Computed values

- SiH3Cl(ads) → SiH2Cl(ads) + H(ads) on Si-terminated RhSi(011), MnP structure with axes b < a < c, at an F precoverage of 10.1 nm⁻², 1.58 nm² cell: harmonic transition-state theory on optB88-vdW//rev-vdW-DF2 (remark: the same calculation in rev-vdW-DF2 missed its lab check on clean surfaces' barriers; the surface itself rearranges; the layer rearranges into a lower form than its reference; an adsorbed state may be short-lived; the layer has a lower arrangement that the search missed; the saddle has no imaginary mode on a rigid slab; counts from the reactant's rearranged layer; may include a further rebuilding of the surface; the saddle is mainly another motion than the bond's breaking) log10 of the forward rate constant in s⁻¹ (200 °C) 10.6, log10 of the forward rate constant in s⁻¹ (300 °C) 10.8, log10 of the forward rate constant in s⁻¹ (400 °C) 10.9
- threefold-coordinated Ga atom with one dangling bond and three N neighbours, near the interface between Al2O3 and Al0.25Ga0.75N(0001), 0.9 Å into the Al0.25Ga0.75N from interface 1, the Ga face, (0001), of Al0.25Ga0.75N against Al2O3, total charge 0, reaction: Ga-H → bare Ga + H on a nearby anion: DFT-r2SCAN (remark: one path at one site in one model; not checked against measurements) forward barrier 2.37 eV, reverse barrier 0.66 eV, reaction energy (final less initial state) 1.71 eV
- Ti_1 on W(211): transition-state theory on PBEsol (remark: the same calculation in r2SCAN+rVV10 missed its lab check on barriers) rate per path of hopping in the easiest direction (25 °C) 2400 s⁻¹, rate per path of hopping in the easiest direction (100 °C) 170000 s⁻¹, rate per path of hopping in the easiest direction (250 °C) 2.1e+07 s⁻¹, rate per path of hopping in the easiest direction (400 °C) 3.1e+08 s⁻¹
- hydroxylated α-Al2O3(0001) with a bridging OH density of 15.3 nm⁻², band of the antisymmetric Mo-F stretch of F bonded to Mo (mixed with the Mo-O stretch of OH bonded to Mo; the higher in wavenumber of 2 such; one mode per cell) at the reacting site after the step O-MoF5* + H2O → O-MoF4(OH)* + HF (earlier: MoF6 binds at O-H and loses F as HF), 1.4 nm² cell: DFT-PBEsol (remark: not checked against measurements; the product may have lower forms; less sure, as it couples to atoms that were held; rough, from few k-points) infrared intensity (per cell, summed over both in-plane directions) 250 km/mol
- HCOOH* → CHOH* + O* on Rh(211) at a MeCp precoverage of 1.7 nm⁻², 1.78 nm² cell: harmonic transition-state theory on rev-vdW-DF2 (remark: this method missed its lab check on clean surfaces' barriers; the layer has a lower arrangement that the search missed) log10 of the forward rate constant in s⁻¹ (200 °C) 3.2, log10 of the forward rate constant in s⁻¹ (300 °C) 4.7, log10 of the forward rate constant in s⁻¹ (400 °C) 5.8, log10 of the backward rate constant in s⁻¹ (300 °C, per site at unit coverages) 3.3
- PH3 on θ-CuAl2(101), Al/Cu termination: r²SCAN+rVV10//rev-vdW-DF2 (remark: the same calculation in rev-vdW-DF2 missed its lab check) adsorption energy (negative if bound) -0.78 eV
- Si(100)-(2×1) with the dangling bond of each dimer atom saturated by H, band of the rock of CH3 bonded to C (mixed with the Hf-N stretch of N bonded to two C and Hf; rock of CH2 bonded to C and N; the lower in wavenumber of 2 such; one mode per cell) at the reacting site after the step Si-H* + Hf(NEt2)4 → Si-Hf(NEt2)3* + HNEt2, 1.2 nm² cell: r²SCAN+rVV10 (remark: not checked against measurements; the product may have lower forms) infrared intensity (per cell, field normal to the surface) 0.0 km/mol
- hydroxylated α-cristobalite SiO2(101) (single silanols, 4.9 OH/nm²), band of the bend of OH bonded to Si (the 2nd highest in wavenumber of 4 such; one mode per cell) at the reacting site after the step O-H* + Si(nPr)(OMe)3 → O-Si(nPr)(OMe)2* + MeOH, 1.6 nm² cell: r²SCAN+rVV10 (remark: not checked against measurements; the product may have lower forms) infrared intensity (per cell, field normal to the surface) 5.7 km/mol